DFT results

Q: What does PET-MAD-S 1.6 (machine-learned potential) give for Hf2ZnIn (No. 123)?
A: The volume is 19.4 Å³/atom.

Task: estimate the SevenNet-l3i5 (machine-learned potential) result for CaLa2SnO (P4/mmm).
Answer: volume 25.0 Å³/atom